Computed values

cyclo[C(CH(CH3)2)CH2CH2CH(CH3)CH2CH2] adsorbed on Ru(10-11) by rev-vdW-DF2 → Bader charge on the adsorbate (net) -0.06 e, adsorbate-induced work function change, one adsorbate per 1.59 nm² -0.96 eV, highest-frequency harmonic mode of the adsorbate 3011 cm^-1
atomic hydrogen adsorbed on molybdenum (321) with carbon preadsorbed at 9.0 atoms/nm², periodic surface cell of 1.11 square nanometres by rev-vdW-DF2 (remark: the surface itself rearranges; the search may have missed a lower arrangement of the layer; may include a further rebuilding of the surface) → Bader charge on the adsorbate (net) -0.41 e, work-function difference between the surface with and without the adsorbate 0.05 eV, highest-frequency harmonic mode of the adsorbate 1269 cm^-1
PhSH adsorbed on amorphous SiO2 with 4.1 Si-CH3 per nm², coverage 0.69 per nm², intact by r²SCAN+rVV10 (remark: one small patch, and a learned potential made the glass) → Bader charge on the adsorbate (net, positive for electron loss) 0.03 e, vacuum energy level shift on adsorption 0.14 eV
phenol adsorbed on bare Ir(111), molecular adsorption, coverage 0.98 nm⁻² by r²SCAN+rVV10 → Bader charge on the adsorbate (net, positive for electron loss) -0.10 e, ΔΦ_ads -1.17 eV
ring-C6 adsorbed on Rh(111), ring-C6: a ring of bare carbon atoms by rev-vdW-DF2 → Bader charge on the adsorbate (net) -0.94 e, adsorbate-induced work function change, one adsorbate per 1.01 nm² -0.01 eV, highest-frequency harmonic mode of the adsorbate 1149 cm^-1